Computed values

Formula; Symmetry; Case; Functional; Result
SrSn4(PO4)6; R-3; -; r2SCAN meta-GGA; "ε_inf 2.75; lattice contribution to the permittivity ε_latt 4.99; index of refraction 1.66; double refraction 0.013; optical reflectivity at photon energies below Eg 0.061; αel 41.1 Å³ per formula unit"
FeRuO4; I4_1md; temp. 600 K; r2SCAN+U; "lattice thermal conductivity κL in the a direction 6.7 W/(m K); lattice thermal conductivity along the b axis 6.7 W/(m K); lattice part of the thermal conductivity along c 7.6 W/(m K)"